Simulation summary

Hf4C2GeZn (P-6m2) by HSE06 hybrid DFT => V/N 16.2 Å³ per atom
CuSbTe2 (Cmmm) by PET-MAD-S 1.6 (machine-learned potential) (remark: without LO-TO splitting) => highest optical phonon frequency at Γ 161 cm^-1